- gaseous Me2S2, name: dimethyl disulfide: binary-encounter-Bethe (BEB) theory on G0W0 levels//ωB97X-D3(BJ) (remark: not checked against measurements) total ionisation cross section σ_ion for 10 eV electrons 0.345 Å², total ionisation cross section σ_ion for 12 eV electrons 1.21 Å², total ionisation cross section σ_ion for 15 eV electrons 2.89 Å², total ionisation cross section σ_ion for 20 eV electrons 6.26 Å², total ionisation cross section σ_ion for 30 eV electrons 10.8 Å², total ionisation cross section σ_ion for 50 eV electrons 14.0 Å²
- gaseous RhH(PF3)4, name: hydridotetrakis(trifluorophosphine)rhodium: binary-encounter-Bethe (BEB) theory on G0W0 levels//ωB97X-D3(BJ) (remark: not checked against measurements) total ionisation cross section σ_ion for 10 eV electrons 0.124 Å², total ionisation cross section σ_ion for 12 eV electrons 0.632 Å², total ionisation cross section σ_ion for 15 eV electrons 1.93 Å², total ionisation cross section σ_ion for 20 eV electrons 5.66 Å², total ionisation cross section σ_ion for 30 eV electrons 14.5 Å², total ionisation cross section σ_ion for 50 eV electrons 23.9 Å²
- gaseous Se(iPr), name: isopropylselenium: binary-encounter-Bethe (BEB) theory on G0W0 levels//ωB97X-D3(BJ) (remark: not checked against measurements) total ionisation cross section σ_ion for 10 eV electrons 0.334 Å², total ionisation cross section σ_ion for 12 eV electrons 1.11 Å², total ionisation cross section σ_ion for 15 eV electrons 2.69 Å², total ionisation cross section σ_ion for 20 eV electrons 5.77 Å², total ionisation cross section σ_ion for 30 eV electrons 10.0 Å², total ionisation cross section σ_ion for 50 eV electrons 13.0 Å²
- gaseous PtS, name: platinum monosulfide: binary-encounter-Bethe (BEB) theory on G0W0 levels//ωB97X-D3(BJ) (remark: not checked against measurements) total ionisation cross section σ_ion for 10 eV electrons 0.313 Å², total ionisation cross section σ_ion for 12 eV electrons 1.39 Å², total ionisation cross section σ_ion for 15 eV electrons 3.29 Å², total ionisation cross section σ_ion for 20 eV electrons 5.87 Å², total ionisation cross section σ_ion for 30 eV electrons 8.97 Å², total ionisation cross section σ_ion for 50 eV electrons 11.1 Å²